Computed values

Task: estimate the HISS result for GdSc5TeO12 (P1, no. 1) (remark: doubtful).
Answer: hole mass (harmonic mean over directions) 2.646 m_e

Q: What does r2SCAN meta-GGA give for Na4ZnAsP (R3m, no. 160)?
A: The hole mass (harmonic mean over directions) is 0.798 m_e, the highest zone-centre vibration of the computed cell is 407.6 cm⁻¹ and the energy of mixing from Na4ZnAs2 and Na4ZnP2 in the R-3m structure is 1.303 meV/atom.

Task: estimate the SCAN+rVV10 result for Cs4Na4Po3Te (I4mm, no. 107).
Answer: hole mass (harmonic mean over directions) 0.859 m_e

Q: What does vdW-DF-cx give for SrYCuSe3 (Cmcm, no. 63)?
A: The hole mass (harmonic mean over directions) is 0.484 m_e.

Task: estimate the HSE06 hybrid DFT result for Ag2ZnSnS3Te (Cm, no. 8) (remark: doubtful).
Answer: hole mass (harmonic mean over directions) 0.381 m_e

Task: estimate the DFT (PBEsol) result for CaAlInO4 (P21/m, no. 11) (remark: doubtful).
Answer: hole mass (harmonic mean over directions) 2.275 m_e

Q: What does r2SCAN meta-GGA give for BaLaCuS3 (Cmcm, no. 63)?
A: The hole mass (harmonic mean over directions) is 0.857 m_e.

Task: estimate the MS0 result for ordered AlP0.25As0.5Sb0.25 (R3m, no. 160).
Answer: hole mass (harmonic mean over directions) 0.297 m_e